Calculated properties

DFT (r2SCAN) gives Co2ZrGe (cobalt zirconium germanide) in P6_3/mmc, hexagonal a volumetric mass density of 8.07 g cm⁻³, a ΔE vs. competing phases of 130 meV atom⁻¹, a cohesive energy of 5.14 eV per atom and a density of states at the Fermi level of 0.40 per eV per atom.
DFT (r2SCAN) gives Zr4TiGe3 in I4/mcm a volumetric mass density of 6.96 g cm⁻³, a ΔE vs. competing phases of 43 meV atom⁻¹, a cohesive energy of 5.71 eV per atom and a density of states at the Fermi level of 0.50 per eV per atom.
r2SCAN+rVV10 predicts that MgSc6In7Te14 (magnesium scandium indium telluride) in R-3, rhombohedral has a volumetric mass density of 5.74 g cm⁻³, a ΔE vs. competing phases of 27 meV atom⁻¹, a cohesive energy of 3.83 eV per atom and a density of states at the Fermi level of 0.08 per eV per atom.
DFT (r2SCAN) gives Nb16CuGe4C8Se8 in R3m, rhombohedral a volumetric mass density of 7.07 g cm⁻³, a ΔE vs. competing phases of 21 meV atom⁻¹, a cohesive energy of 6.23 eV per atom and a density of states at the Fermi level of 0.30 per eV per atom.
DFT (PBEsol) predicts that Cu5Zr12N18 (copper zirconium nitride) in P-62m, hexagonal has a volumetric mass density of 5.93 g cm⁻³, a ΔE vs. competing phases of 105 meV atom⁻¹ and a density of states at the Fermi level of 0.43 per eV per atom.
r2SCAN+rVV10 gives Pb4TeBr6 in Imm2, orthorhombic a volumetric mass density of 7.04 g cm⁻³, a ΔE vs. competing phases of 28 meV atom⁻¹ and a cohesive energy of 3.07 eV per atom.
DFT (r2SCAN) gives Sc2ZrTlP2S2 in R-3m, rhombohedral a volumetric mass density of 5.10 g cm⁻³, a ΔE vs. competing phases of 9 meV atom⁻¹, a cohesive energy of 5.17 eV per atom and a density of states at the Fermi level of 0.20 per eV per atom.
r2SCAN+rVV10 gives Nd3As3Se2 in C2/m, monoclinic a volumetric mass density of 6.63 g cm⁻³ and a density of states at the Fermi level of 0.108 per eV per atom.
DFT (r2SCAN) gives Sr2PbBi2Si3O12 in P-1, triclinic a volumetric mass density of 5.98 g cm⁻³, a ΔE vs. competing phases of 22 meV atom⁻¹ and a cohesive energy of 5.49 eV per atom.
r2SCAN+rVV10 gives Pb2BiTe4 (lead bismuth telluride) in R-3m, rhombohedral a volumetric mass density of 7.77 g cm⁻³, a ΔE vs. competing phases of 77 meV atom⁻¹, a cohesive energy of 2.98 eV per atom and a density of states at the Fermi level of 0.50 per eV per atom.
r2SCAN+rVV10 predicts that Ba3SnO (barium tin oxide) in P6_3/mmc, hexagonal has a volumetric mass density of 5.63 g cm⁻³, a ΔE vs. competing phases of 29 meV atom⁻¹ and a cohesive energy of 4.24 eV per atom.
DFT (r2SCAN) predicts that Li12Al13O26 (lithium aluminum oxide) in R-3, rhombohedral has a volumetric mass density of 3.39 g cm⁻³, a cohesive energy of 5.66 eV per atom and a density of states at the Fermi level of 0.222 per eV per atom.
r2SCAN+rVV10 gives BeInI3 in Pmma a volumetric mass density of 4.87 g cm⁻³, a ΔE vs. competing phases of 47 meV atom⁻¹ and a cohesive energy of 2.73 eV per atom.
DFT (r2SCAN) gives K6Cu3MnTa2Se4S8 in Fddd a volumetric mass density of 3.66 g cm⁻³, a ΔE vs. competing phases of 20 meV atom⁻¹ and a cohesive energy of 4.02 eV per atom.
HSEsol gives In17TaSb6S36 in Pm, monoclinic a volumetric mass density of 4.85 g cm⁻³.
DFT (r2SCAN) predicts that hexagonal tantalum disilicide has a volumetric mass density of 9.11 g cm⁻³, a cohesive energy of 6.22 eV per atom and a density of states at the Fermi level of 0.313 per eV per atom. Measurements on TaSi2 (P6422) find a density of 9.072 g/cm³ (CrSi2 type (C40), X-ray density).
DFT (r2SCAN) predicts that PtN2 in Pa-3 has a volumetric mass density of 13.23 g cm⁻³, a ΔE vs. competing phases of 359 meV atom⁻¹ and a cohesive energy of 4.74 eV per atom.
DFT (r2SCAN) gives SnGe19Si12 in I-43m, cubic a volumetric mass density of 4.33 g cm⁻³, a ΔE vs. competing phases of 22 meV atom⁻¹ and a cohesive energy of 4.13 eV per atom.
DFT (r2SCAN) predicts that InTaSe2 (indium tantalum selenide) in P-6m2, hexagonal has a volumetric mass density of 7.89 g cm⁻³, a ΔE vs. competing phases of -13 meV atom⁻¹, a cohesive energy of 4.60 eV per atom and a density of states at the Fermi level of 0.39 per eV per atom.
DFT (r2SCAN) predicts that NdPt4In intermetallic in C222_1, orthorhombic (NM calculation) has a volumetric mass density of 15.40 g cm⁻³ and a density of states at the Fermi level of 0.501 per eV per atom.
DFT (r2SCAN) predicts that Tl2Zn3S4 (thallium zinc sulfide) in Ibam, orthorhombic has a volumetric mass density of 5.89 g cm⁻³, a ΔE vs. competing phases of 66 meV atom⁻¹ and a cohesive energy of 2.99 eV per atom.
DFT (r2SCAN) predicts that RhGe (rhodium germanide) in P2_1/c, monoclinic has a volumetric mass density of 10.00 g cm⁻³, a ΔE vs. competing phases of 64 meV atom⁻¹, a cohesive energy of 5.15 eV per atom and a density of states at the Fermi level of 0.11 per eV per atom. Experiment gives RhGe (Pnma) a density of 9.7 g/cm³ (experimental, not X-ray).
DFT (r2SCAN) predicts that MgV10Cu7 intermetallic in Amm2, orthorhombic has a volumetric mass density of 7.06 g cm⁻³, a ΔE vs. competing phases of 37 meV atom⁻¹, a cohesive energy of 4.19 eV per atom and a density of states at the Fermi level of 0.88 per eV per atom.
DFT (r2SCAN) predicts that V4CoNi3Cu4 intermetallic in P4mm, tetragonal has a volumetric mass density of 8.30 g cm⁻³, a ΔE vs. competing phases of 45 meV atom⁻¹, a cohesive energy of 4.50 eV per atom and a density of states at the Fermi level of 0.71 per eV per atom.